First-principles data

r²SCAN+rVV10 predicts that the Hg4CdTeSe4(001) surface [#119] (terminated by half a layer of Hg, with Se and Cd beneath and, on the other side, terminated by half a layer of Hg, with Se, Hg and Te beneath) has a surface energy γ̄ (mean of top and bottom surfaces) of 0.26 J/m^2 and a half the trace of the mean surface stress tensor (tensile positive) of 0.2 N/m. r²SCAN gives the Co2RhPt(100) surface [#123] (CoRh-terminated, with CoPt beneath and, on the other side, CoPt-terminated, with CoRh beneath) a surface energy γ̄ (mean of top and bottom surfaces) of 2.20 J/m^2 and a half the trace of the mean surface stress tensor (tensile positive) of 2.8 N/m.